When the complex formed by a vacant O site and Zr replacing Hf (VO–ZrHf) in m-HfO2 (charge -1, spin 1/2, on the O site with 4 Hf at a mean 2.20 Å, about C1 symmetry, nucleus: O with 4 Hf at 2.12 to 2.26 Å, 3.89 Å from the atom with the most spin) is calculated with HSE06, the net p spin on the atom (in its PAW sphere) is 0.010 electrons.
We ran HSE06 on the complex formed by Mg replacing Al and C replacing O (MgAl–CO) in sapphire (Al2O3) (charge -1, spin 1, about C1 symmetry, nucleus: O with 3 Al at 1.81 to 1.99 Å and 1 Mg at 2.08 Å, 2.65 Å from the atom with the most spin) and found that its net p spin on the atom (in its PAW sphere) is 0.044 electrons.
When Os replacing Sn (OsSn) in rutile SnO2 (P4_2/mnm) (charge +3, spin 1/2, about D2h symmetry, nucleus: O with 1 Os at 1.89 Å and 2 Sn at 2.18 to 2.23 Å, 1.89 Å from the atom with the most spin, mean of 4 alike) is calculated with HSE06, the net p spin on the atom (in its PAW sphere) is 0.030 electrons.
We ran HSE06 on Co on Zr's site in monoclinic ZrO2 (P21/c) (charge 0, spin 5/2, about C1 symmetry, nucleus: O with 1 Co at 2.14 Å and 2 Zr at 2.26 to 2.29 Å, 2.14 Å from the atom with the most spin) and found that its net p spin on the atom (in its PAW sphere) is 0.743 electrons.
We ran HSE06 on the complex formed by Li replacing Mg and Li replacing Mg (LiMg–LiMg) in MgO (charge 0, spin 1, about D2h symmetry, nucleus: O with 5 Mg at 2.07 to 2.10 Å and 1 Li at 2.12 Å, 3.04 Å from the atom with the most spin, mean of 4 alike) (remark: HSE06, which gave the structure, may spread the hole too far) and found that its net p spin on the atom (in its PAW sphere) is 0.046 electrons.
We ran HSE06 on the complex formed by Sc replacing Al and Ge replacing Al (ScAl–GeAl) in AlN (charge 0, spin 1/2, about C1 symmetry, nucleus: N with 3 Al at 1.88 to 1.92 Å and 1 Ge at 1.93 Å, 1.93 Å from the atom with the most spin) (remark: this charge is never the stable one) and found that its net p spin on the atom (in its PAW sphere) is 0.059 electrons.
We ran HSE06 on the complex formed by Fe replacing Ga and Be replacing Ga (FeGa–BeGa) in monoclinic Ga2O3 (charge -1, spin 5/2, on the Ga site with 4 O at a mean 1.84 Å and the Ga site with 6 O at a mean 2.00 Å, about C1 symmetry, nucleus: Be with 4 O at 1.65 to 1.81 Å, part of the defect, 3.17 Å from the atom with the most spin) and found that its net p spin on the atom (in its PAW sphere) is 0.003 electrons.
We ran HSE06 on Co on Hf's site in HfZrO4 (Pc) (polar orthorhombic phase, Hf and Zr in alternate (001) planes, charge 0, spin 5/2, about C1 symmetry, nucleus: O with 1 Co at 2.05 Å, 2 Zr at 2.13 to 2.25 Å and 1 Hf at 2.26 Å, 2.05 Å from the atom with the most spin) (remark: a lower, rearranged state exists) and found that its net p spin on the atom (in its PAW sphere) is 0.117 electrons.
When Mn replacing Ge (MnGe) in rutile GeO2 (P4_2/mnm) (charge 0, spin 3/2, about D2h symmetry, nucleus: O with 2 Ge at 1.87 to 1.91 Å and 1 Mn at 1.88 Å, 1.88 Å from the atom with the most spin, mean of 4 alike) is calculated with HSE06, the net p spin on the atom (in its PAW sphere) is -0.003 electrons.
We ran HSE06 on W on In's site next to a vacancy of In in bixbyite In2O3 (Ia-3) (charge +1, spin 1/2, on the In site with 6 O at a mean 2.18 Å and the In site with 6 O at a mean 2.19 Å, about C1 symmetry, nucleus: O with 3 In at 2.16 to 2.30 Å, with the most spin) (remark: this charge is never the stable one) and found that its net p spin on the atom (in its PAW sphere) is 0.704 electrons.
We ran HSE06 on Ti replacing La (TiLa) in hexagonal La2O3 (P-3m1) (charge +2, spin 1/2, about Cs symmetry, nucleus: O with 1 Ti at 1.83 Å and 3 La at 2.57 to 2.79 Å, 2.97 Å from the atom with the most spin, mean of 2 alike) and found that its net p spin on the atom (in its PAW sphere) is 0.028 electrons.
When B on Si's site next to Ti on Hf's site in HfSiO4 (I41/amd) (charge 0, spin 1/2, about Cs symmetry, nucleus: O with 1 Si at 1.62 Å, 1 Hf at 2.09 Å and 1 Ti at 2.26 Å, 2.67 Å from the atom with the most spin, mean of 2 alike) is calculated with HSE06 (remark: a lower, rearranged state exists), the net p spin on the atom (in its PAW sphere) is 0.013 electrons.